Calculated properties

| compound | space group | system | functional | remark | result |
|---|---|---|---|---|---|
| rhombohedral InPd₅ | R32 | point defect Zn(Pd) (next to 2 In and 10 Pd), substituted fraction x = 1/20 | r²SCAN+rVV10 | - | substitution energy -0.84 eV |
| rhombohedral Pt₄Rh(0001) | R-3m | 11.2 Å thin film | r2SCAN meta-GGA | - | calculated E_g 0.00 eV |
| trigonal CHf₂N₃Zr₂ | P3m1 | point defect Sn(Zr) (next to 6 N), substituted fraction x = 1/8 | DFT (PBEsol) | - | DOS within ~0.4 eV of E_F 0.289 states/eV per atom |
| tetragonal ordered MgS₀.₈Se₀.₂ | I4/mmm | - | HSE06 hybrid DFT | - | calculated max. energy gap near E_F 3.523 eV; calculated energy separation between the highest filled and lowest empty states 3.523 eV |
| tetragonal ordered BaAg₂Sn₁.₅Ge₀.₅ | P-4m2 | point defect Geᵢ[0], 30-atom supercell, referenced to the pure elements | PET-MAD-S 1.6 (machine-learned potential) | - | E_f 1.27 eV |
| triclinic TeTi₃ | P1 | point defect Cl(Te), substituted fraction x = 1/8 | HSE06 hybrid DFT | - | substitution energy 1.04 eV |
| hexagonal B₂Hf | - | point defect Fe(Hf), substituted fraction x = 1/8 | DFT (PBEsol) | doubtful | DOS within ~0.4 eV of E_F 0.180 states/eV per atom; net spin magnetic moment per cell 2.735 μB; largest local magnetic moment (spin contribution) 2.502 μB |
| trigonal Al₃As₂B₃P₄ | P3m1 | point defect Va(B)[0] (next to 4 P), supercell size: 48 atoms | DFT-LDA | doubtful | net spin magnetic moment per cell 0.332 μB; largest local magnetic moment (spin contribution) 0.067 μB |
| hexagonal AlCuMg₁₄ | P-6m2 | point defect Va(Mg)[0] (next to 2 Cu and 10 Mg), supercell size: 48 atoms | r2SCAN meta-GGA | - | DOS within ~0.4 eV of E_F 0.329 states/eV per atom |
| LaPdGa | P-62m | (10-10) surface, 12.4 Å film | r²SCAN+rVV10+SOC | - | work function Φ 2.52 eV |
| monoclinic ordered ZrSe₀.₇₅Te₁.₂₅ | Pm | - | DFT-LDA | - | DOS within ~0.4 eV of E_F 0.310 states/eV per atom |
| rhombohedral ordered Cd₀.₆Zn₀.₄S₀.₄Se₀.₆(11-20) | R3m | 6.1 Å thin film | HSEsol | doubtful: it includes the strain energy of another functional's geometry | surface energy per unit area 0.40 J m-2 |